DFT results

Q: What does HSE06+D3(BJ) give for a sheet of BiTeSe4 (P-1) (1 layer) (remark: doubtful: it includes the strain energy of another functional's geometry)?
A: The ΔE$_{f}$ is 0.17 eV/atom.

Task: estimate the HISS result for a (11-20) slab of rhombohedral Sc$_{2}$BiS (R-3m, #166) (t$_{film}$ = 5.7 Å) (remark: doubtful: it includes the strain energy of another functional's geometry).
Answer: surface energy γ 0.86 J/m²

Q: What does MACE-MPA-0 (machine-learned potential) give for a neutral missing C atom in tetragonal Y$_{4}$CSn$_{2}$ (I4/mmm, #139) (35 atoms per supercell, pure elements as reference)?
A: The formation enthalpy is 1.27 eV.

Q: What does DFT-HSE06 give for monoclinic ZnHg$_{2}$In$_{3}$P$_{3}$S$_{3}$ (Cm, #8)?
A: The mixing energy relative to HgInPS and ZnInPS in the R3m structure is -3.944 meV/atom.

Task: estimate the DFT-r2SCAN result for a (001) slab of monoclinic CrP$_{4}$ (C2/c, #15) (t$_{film}$ = 5.3 Å) (remark: doubtful: the cells may be in different spin or electronic states, so their differences needn't come from the stated change).
Answer: surface energy γ 1.03 J/m²

Task: estimate the DFT-r2SCAN result for CoAl3 (P42/mnm).
Answer: density of states N(E) averaged over approximately E$_{F}$ ± 0.4 eV 0.297 states/eV per atom

Q: What does r2SCAN+SOC give for Sn substituting for As in orthorhombic Ti$_{2}$As (Pnma, #62) (substituted fraction x = 1/8)?
A: The density of states N(E) averaged over approximately E$_{F}$ ± 0.4 eV is 0.824 states/eV per atom.

Q: What does PET-OMat-S (machine-learned potential) give for a neutral native In interstitial in monoclinic SrMg$_{6}$In$_{6}$ (C2/m, #12) (26 atoms per supercell, pure elements as reference)?
A: The formation enthalpy is 0.95 eV.